- hydrogen-covered germanium (111) surface, reaction GaCH3(g) + H* → GaH(CH3)* (insertion in a surface bond) at a surface Ge atom, 1.25 nm² surface cell: transition-state theory on RPBE//r²SCAN+rVV10 (remark: not checked against measurements) log10 of the rate of crossing the barrier in s⁻¹ (from the gas at 1 Torr, per free site, 300 °C) -3.7, log10 of the rate of crossing the barrier in s⁻¹ (from the gas at 1 Torr, per free site, 400 °C) -2.8, log10 of the rate of crossing the barrier in s⁻¹ (from the gas at 1 Torr, per free site, 500 °C) -2.1
- monoclinic zirconium oxide, H_i-Mg_Zr associate, charge 0, spin 1/2, about C1 symmetry, nucleus: Mg with 6 O at 2.05 to 2.35 Å and 1 H at 2.12 Å, part of the defect, 2.56 Å from the atom with the most spin: DD-PBE0 on HSE06 geometries (remark: this charge is never the stable one) quadrupole coupling eQVzz/h of ²⁵Mg -4.85 MHz, net spin on the atom (in its Voronoi cell) 0.002 electrons
- 4H-silicon carbide [P63mc, #186], Sc_Si-C_Si associate, 4H polytype, charge 0, spin 1/2, on the hexagonal site of Si and the quasi-cubic site of Si, about Cs symmetry, nucleus: Sc with 4 C at 2.10 to 2.23 Å, part of the defect, 3.0 Å from the atom with the most spin: PBEsol on HSE06 geometries (remark: transition-metal guests' couplings missed their lab check) isotropic ⁴⁵Sc hyperfine coupling a -0.32 MHz, axial ⁴⁵Sc hyperfine coupling b (A∥ = a + 2b) 1.69 MHz
- RuCl4 + N2H4 → Ru(NH2)2Cl4 (gas phase, oxidative addition): ωB97X-D3(BJ) (remark: a ground state's spin is unsure; spin-contaminated) transition-state entropy at 298 K and 1 bar (relative to the separated reactants, triplet path, step 2 of 2) -164.7 J/(mol K), zero-point contribution to the transition-state enthalpy (relative to the separated reactants, triplet path, step 2 of 2) -5.7 kJ/mol
- B3 (zinc blende) Al0.67Sc0.33N substitutionally doped with 2.08 cation% Zn and 2.08 anion% O, unstressed, disorder represented by a single Al31Sc16ZnN47O quasirandom cell: r²SCAN+rVV10 effective coordination number of N 3.8, mean bond length of N 1.950 Å, effective coordination number of O 3.3, mean bond length of O 1.974 Å
- a Si vacancy with added 4 H near the interface of HfSiO4 on Si(001), 3.1 Å into the Si from interface 1, the upper (001) face of Si against HfSiO4: HSE06 (remark: one site in one model; includes a wider rearrangement of the stack; the defect moves or rebonds away from this site; not checked against measurements) binding energy (positive if bound) relative to 4 free H atoms (charge 0 before and after) 10.52 eV, binding energy (positive if bound) relative to 4 free H atoms (Fermi level at the VBM of Si) 10.52 eV, binding energy (positive if bound) relative to 4 free H atoms (Fermi level at mid-gap of Si) 10.52 eV, binding energy (positive if bound) relative to 4 free H atoms (Fermi level at the CBM of Si) 10.52 eV
- gaseous Al(C5Me5)Me2, name: dimethyl(pentamethylcyclopentadienyl)aluminium: G0W0@ωB97X-D3(BJ)//ωB97X-D3(BJ) (remark: not checked against measurements) binding energy of occupied level 8 (counted from the highest, with levels of like energy grouped) 12.8 eV, binding energy of occupied level 9 (counted from the highest, with levels of like energy grouped) 13.2 eV, binding energy of occupied level 10 (counted from the highest, with levels of like energy grouped) 13.4 eV, binding energy of occupied level 11 (counted from the highest, with levels of like energy grouped) 14.0 eV, binding energy of occupied level 12 (counted from the highest, with levels of like energy grouped) 14.7 eV, binding energy of occupied level 13 (counted from the highest, with levels of like energy grouped) 14.7 eV
- hexagonal boron nitride, C_B-Be_B associate, at the measured lattice, charge -1, spin 1/2, about Cs symmetry, nucleus: B with 3 N at 1.40 to 1.48 Å, 2.54 Å from the atom with the most spin: PBEsol on HSE06 geometries isotropic ¹¹B hyperfine coupling a 2.67 MHz, axial ¹¹B hyperfine coupling b (A∥ = a + 2b) 2.85 MHz, quadrupole coupling eQVzz/h of ¹¹B 3.05 MHz, net spin on the atom (in its Voronoi cell) 0.045 electrons
- amorphous oxide of In and Zn in the atomic ratio 1:1, Zn atom (bonded to 4 O at 1.90 to 2.06 Å) (the 2nd highest in coupling of 3 such), quenched sample no. 6, free of defects: r2SCAN (remark: such values missed their lab check; a learned potential made the glass) quadrupole coupling C_Q of ⁶⁷Zn 26.1 MHz, field-gradient asymmetry η 0.36
- zinc-blende InP [F-43m], N on P's site next to a vacancy of P, in the lowest form on its migration path: PBEsol (remark: a rival form or path lies close; the same calculation in r2SCAN missed its lab check) relaxation volume (charge -1, Fermi level at the valence band top) -49.6 Å³, relaxation volume (charge -1, Fermi level at the conduction band bottom) -62.5 Å³
- aluminum nitride, Be_Al-Be_Al associate, energetically preferred configuration in each charge state: DD-r²SCAN (remark: the pair may not be bound; not checked against measurements) relaxation volume (charge -2, Fermi level at the valence band top) -6.9 Å³, relaxation volume (charge -2, Fermi level at the conduction band bottom) -20.9 Å³, slope of the formation energy with tensile biaxial strain in the (001) plane (charge -2, Fermi level at the valence band top) -81 meV/%, slope of the formation energy with tensile strain under uniaxial stress along [100] (charge -2, Fermi level at the valence band top, minimum over orientations) -34 meV/%, slope of the formation energy with tensile strain under uniaxial stress along [100] (charge -2, Fermi level at the valence band top, maximum over orientations) -26 meV/%
- tungsten disilicide, (4 3 -1) face, C11b-type, unreconstructed (110)-vicinal step, edge termination ranked 3rd in PBEsol energy at mid-range chemical potentials (halfway between the pure-element limits), lowest-coordinated site W with CN = 5, −1 Si per step period vs. crystal plus terraces: PBEsol (remark: not checked against measurements) work function 4.16 eV